DFT results

YScAl2N4 (space group R-3m) by PBEsol -> unit-cell parameter a 3.112 Å, lattice parameter c 30.05 Å
Sn4SSe7 (space group Pm), ultrathin sheet, 1 layer by PBE+D3(BJ) -> mean distance to the closest neighbouring atom 2.690 Å, vertical height h between the lowest and highest atoms 3.282 Å, unit-cell parameter a 3.815 Å, b-axis lattice constant 13.16 Å